Task: estimate the r2SCAN result for NiCu5Zn2 [Pbam].
Answer: unscreened Drude plasma frequency ħω_p 5.96 eV, lowest principal unscreened plasma frequency 5.39 eV, position of the lowest plasmon resonance 10.76 eV, localised surface plasmon Q factor (−ε1/ε2) for 633 nm light 0.98, absorptance averaged over the solar spectrum in the opaque limit 25 % and T_vis of a 10 nm film 29 %

Task: estimate the r2SCAN result for MgHf₁₂In₃ [P4/mmm, no. 123].
Answer: Fermi-level DOS including spin-orbit effects 0.86 per eV per atom

Task: estimate the r2SCAN result for Hf₃Zr₂Ni₂ [C2/m, no. 12].
Answer: 5d orbital population per Hf atom (occupied states) 3.1, occupied Hf 5d band center relative to the Fermi level -2.01 eV, 4d orbital population per Zr atom (occupied states) 3.1, occupied Zr 4d band center relative to the Fermi level -1.57 eV, 3d orbital population per Ni atom (occupied states) 8.8 and occupied Ni 3d band center relative to the Fermi level -2.67 eV

Q: What does r2SCAN give for BaMg₃Rh₂ [Cmcm, no. 63]?
A: The Vzz(Ba) is -12.5 ×10²¹ V/m², the EFG asymmetry parameter η at the Ba site is 0.37, the magnitude of CQ(Ba) is 71.6 MHz, the highest ν_NQR(Ba) is 36.6 MHz, the Vzz(Rh) is -12.3 ×10²¹ V/m² and the EFG asymmetry parameter η at the Rh site is 0.26.

Task: estimate the r²SCAN+U result for LaTiO₃ (lanthanum titanium trioxide) [R-3c, no. 167].
Answer: ∂Eg/∂p -15.1 meV/GPa, calculated band gap volume deformation potential 2.69 eV, log-log slope of magnetic moment versus volume 0.46 and bulk modulus −V(∂P/∂V) 178 GPa

Task: estimate the r2SCAN result for InZr₄N₂S [P-6m2, no. 187].
Answer: mean atomic volume 16 Å^3/atom

Task: estimate the r²SCAN+U+rVV10 result for MnSn₂F₆ [C2/c, no. 15].
Answer: magnetization 0.37 T

Task: estimate the r²SCAN+rVV10 result for InGaTe [P3m1, no. 156].
Answer: ΔHf -0.2 eV per atom

Task: estimate the r2SCAN result for ScPd3Sn2 [Cmmm].
Answer: real dielectric function ε1(633 nm) -3.4 and dielectric loss factor ε″ at 633 nm wavelength 15

Task: estimate the r2SCAN result for Fe₂Pd₈Au [C2/m, no. 12].
Answer: average partial charge on iron by Bader partitioning 0.84 e, average partial charge on palladium by Bader partitioning -0.18 e and average partial charge on gold by Bader partitioning -0.21 e

Q: What does HSE06 give for CaCu₂O₂ [I4₁/amd, no. 141]?
A: The calculated energy band gap is 2.8 eV.

Task: estimate the r2SCAN result for Mo₂RhIr [Pmm2, no. 25].
Answer: average partial charge on molybdenum by Bader partitioning 0.77 e, average partial charge on rhodium by Bader partitioning -0.62 e and average partial charge on iridium by Bader partitioning -0.93 e